DFT results

Crystal, Case, Method, Remark, ¹⁷O QCC (C_Q) [MHz]
low-density a-InGaZnO4 model with ρ = 5.24 g·cm⁻³, "O atom (bonded to 2 In and 1 Zn; 3.18 Å from the defect) at interstitial H (charge -1; as H on metal; nearest metals Zn at 1.6 Å, Zn at 2.6 Å, Ga at 2.7 Å, Zn at 3.1 Å and In at 3.1 Å)", HSE06 on r²SCAN geometries, such values missed their lab check; a learned potential made the glass; usually not the lowest form at this charge, -5.10